DFT results

Compound & Symmetry & System & Theory & Remark & Result \\
\hline
wurtzite GaN & - & N antisite on the Ga site, in its lowest form at each charge & HSE06 & not checked against measurements & (+/0) level relative to the valence band maximum 1.84 eV; dε(+1/0)/dP, referenced to the VBM 6 meV/GPa; pressure coefficient of E$_C$ − ε(+1/0) 32 meV/GPa \\
h-BN & - & As replacing N & r2SCAN+rVV10 with HSE06 band edges & may be too deep; the host's gap may be too narrow & (0/-) level relative to the valence band maximum 4.94 eV; (0/-) level's depth below the conduction band minimum 0.57 eV \\
CuAu-ordered GaAlAs2 & P-4m2 & interstitial Zn, an ordered alloy & DD-RSH-CAM & a lower state may be missing; a charge may not be stable; this method missed its lab check & (2+/+) level relative to the valence band maximum 1.20 eV; (2+/+) level's depth below the conduction band minimum 0.84 eV; (+/0) level relative to the valence band maximum 1.38 eV; (+/0) level's depth below the conduction band minimum 0.65 eV \\
monoclinic Ga$_2$O$_3$ & - & Ag replacing Ga, in its lowest form at each charge & DD-r2SCAN & not checked against measurements & (0/-) level relative to the valence band maximum 2.98 eV; dε(0/-1)/dP, referenced to the VBM 20 meV/GPa; pressure coefficient of E$_C$ − ε(0/-1) 24 meV/GPa \\